DFT results

When one CH4 molecule in methylated silica glass (SiCOH) with three Si atoms for every two methyl groups (simulation cell Si27C18O45H54) (at one cell's bottleneck, centred 1.77 Å from the nearest atom of the undisturbed glass, closest contact H to H 2.15 Å) is calculated with r²SCAN+rVV10 (remark: the glass is a bond-switching model; the gas only turns or shifts at the saddle; one of the path's saddles is unconfirmed, so the barrier may be too low; a lower path may be missing; the top is approximate, as no saddle converged), the length of the diffusive jump over the energy barrier is 0.1 angstrom, the maximum host-atom displacement between the endpoints of the migration step is 0.3 angstrom, the ΔE‡ for that one hop from the shallower to the deeper site (coarser settings) is 0.38 eV and the single-hop migration barrier from the deeper site (coarser settings) is 0.38 eV. We ran transition-state theory on ωB97M(2)//PBE0-D3(BJ) on the gas-phase reaction AlI3 + H2S → AlI2(SH) + HI (remark: not checked against measurements; the saddle lies below the separated products; the barrier from the reactants' complex may be much higher) and found that its common logarithm of the pseudo-unimolecular rate constant in s⁻¹ at 200 °C with the co-reactant at 100 Pa is 0.3, its common logarithm of the pseudo-unimolecular rate constant in s⁻¹ at 300 °C with the co-reactant at 100 Pa is 0.8 and its common logarithm of the pseudo-unimolecular rate constant in s⁻¹ at 400 °C with the co-reactant at 100 Pa is 1.2. We ran LDA on r²SCAN+rVV10 geometries on an m-HfO2 (-101) slab in vacuum (P21/c, 8 cation layers) (with 2 H2O taken up on each face per 35 Å² cell) (remark: the same calculation in r2SCAN+rVV10 missed its lab check) and found that its surface energy per unit area (mean of both faces, relative to the crystal and free H2O at 0 K) is -0.04 J/m² and its adsorption energy per H2O relative to the bare film (negative if favorable) is -1.894 eV. We ran optB88-vdW//rev-vdW-DF2 on the reaction Ru(CH3)Cp(CO)2* → Ru(CH3)(CO)2* + (Cp)* on Ru(0001) (remark: this method puts whole depositions too far uphill) and found that its reaction energy for separately adsorbed reactants and products is -0.91 eV.